Simulation summary

When the BeGeAs2 (11-20) surface (space group No. 160) (3.8 Å thick) is calculated with DFT-PBEsol, the IP is 5.35 eV. We ran DFT (LDA) on the C11b moly disilicide (100) surface (6.4 Å thick) (remark: doubtful: it includes the strain energy of another functional's geometry) and found that its γ_surf is 3.09 J m⁻². When substitutional F on the O site (1-fold site) in PbTi2SnO6 (space group No. 99) (16.7% F doping) is calculated with AM05+U, the M_tot per cell is 1 μ_B and the maximum atom-resolved spin moment is 0.930 μ_B. We ran PW91 on a two-dimensional structure of HfSnS2Te2 and found that its electronic DOS in a window of about ±0.4 eV centered on the Fermi energy is 0.234 states/eV per atom. We ran DFT (LDA) on a neutral Mo self-interstitial in ordered MoS0.5Se1.5 (space group No. 156) (24 atoms/cell) and found that its computed occupied-unoccupied gap is 0.000 eV. When BiSbS3 (space group R3m) is calculated with HSE06@PBE, the computed band gap is 0.81 eV. When GeSi2N4 (space group P21/m) is calculated with HSE06@PBE, the computed largest energy gap near the Fermi level is 5.250 eV and the computed occupied-unoccupied gap is 5.250 eV. When the NiCuSe2S2 (110) surface (space group No. 10) (5.8 Å thick) is calculated with DFT-PBEsol, the mean nearest-neighbor separation is 2.261 Å, the height difference between the highest and lowest nuclei in the film is 4.183 Å and the shortest interatomic distance is 2.119 Å. When ordered Al0.5In0.25Ga0.25Te0.5Se0.5 (space group No. 5) is calculated with AM05, the formation energy from the elements is -0.32 eV atom⁻¹. When BaSrTiHfO6 (space group I-4) is calculated with RPBE (remark: doubtful), the mh* (harmonic average over directions) is 1.411 m0. When potassium tellurate(IV) (K2TeO3) (space group No. 147) is calculated with MS2 (remark: doubtful: it includes the strain energy of another functional's geometry), the formation energy from the elements is -1.64 eV atom⁻¹. When Ge2Sb2Se2TeS2 (space group No. 8) is calculated with DFT (LDA) (remark: doubtful: the cell and its end members may not have kept one structure), the energy of mixing ΔE_mix (reference states: Ge2Sb2Se2Te3 and Ge2Sb2Se2S3, both in space group Cm) is 18.74 meV atom⁻¹. We ran DFT-PBE on NaO3I (space group No. 198) and found that its computed band gap is 3.88 eV. We ran hybrid DFT (HSE06) on the zincblende boron monophosphide (110) surface (space group No. 216) (12.8 Å thick) and found that its electron affinity χ is 4.78 eV. When sulvanite-type copper tantalum selenide is calculated with DFT (r2SCAN), the V/N is 22.8 Å³/atom. When the (001) surface of S (space group Pm-3m) (10.2 Å film) is calculated with DFT-PBE (remark: doubtful: the cells may differ in a second way, such as a distortion that only some of them made, so their differences needn't come from the stated change), the workfunction is 5.87 eV. In the lab, S (Fddd) shows a work function of 5.4 eV. When the rocksalt lithium chloride (110) surface (14.3 Å thick) is calculated with PBE+D3 (remark: doubtful: it includes the strain energy of another functional's geometry), the γ_surf is 0.56 J m⁻². We ran HSE06@PBE on the (110) surface of ZrSSe (space group Imma) (5.3 Å film) and found that its computed band gap is 2.18 eV. As measured, ZrSSe (P-3m1) has a band gap of 1.46 eV (single crystal, n-type, approximate). We ran DFT (r2SCAN) on the ordered CoSi0.25Ge0.75 (010) surface (space group No. 8) (7.3 Å thick) and found that its workfunction is 4.83 eV. We ran PBE+D3(BJ) on a sheet of WPI (space group P63mc) (1 layer) and found that its workfunction is 3.02 eV. We ran PET-OMat-S (machine-learned potential) on substitutional Sb on the Te site in MoReS3Te (space group No. 156) (sublattice concentration 1/4) (remark: doubtful: it includes the strain energy of another functional's geometry) and found that its substitution energy E_sub is -0.22 eV. We ran WC on substitutional Ga on the Si site (site 1 of 3) in silicon(IV) oxide (SiO2) (space group No. 5) (sublattice concentration 1/8) and found that its M_tot per cell is 1 μ_B and its maximum atom-resolved spin moment is 0.279 μ_B. We ran DFT-PBEsol on the ordered Ga0.5Al0.5P0.5Sb0.5 (11-20) surface (space group No. 156) (6.1 Å thick) and found that its electron affinity χ is 4.68 eV. We ran DFT (r2SCAN) on HfSn2N4 (space group P21/m) and found that its mass density is 6.816 g/cm^3, its mean nearest-neighbor separation is 2.040 Å, its lattice parameter a is 8.361 Å, its unit-cell parameter b is 3.467 Å, its unit-cell parameter c is 8.787 Å and its angle between the a and c axes of the conventional cell is 115.5 °. When the (010) surface plane of barium diazenide (BaN2) (space group No. 15) (6.5 Å thick) is calculated with DFT-PBE, the electronic DOS in a window of about ±0.2 eV centered on the Fermi energy is 0.501 states/eV per atom. We ran PBE+D3(BJ) on a two-dimensional structure of germanium monophosphide (GeP) (space group No. 12) (1 monolayer) and found that its formation energy from the elements is 0.08 eV atom⁻¹. When the orthorhombic nickel monogermanide (100) surface (10.8 Å thick) is calculated with DFT-PBE, the workfunction is 4.62 eV. When MgCd2PAs (space group No. 156) is calculated with DFT-PBEsol, the V/N is 21.0 Å³/atom. When Bi2Sb2S3Te3 (space group Cm) is calculated with HSE06@PBE, the computed band gap is 0.54 eV. We ran DFT-PBEsol on the (10-10) surface of 2H-SiC (space group P63mc) (13.4 Å film, hydrogen-capped) and found that its computed Eg^dir is 2.844 eV. Experiment gives bulk SiC (3C, F-43m) a smallest direct gap of 6.0 eV (298 K). We ran DFT-PBEsol on substitutional La on the Ca site in CaLi2 (space group No. 141) (sublattice concentration 1/8) and found that its substitution energy E_sub is 0.65 eV. When the (110) surface plane of sodium monosulfide (Na2S) (space group No. 225) (15.8 Å thick) is calculated with HSE06@PBE, the electron affinity χ is 2.02 eV.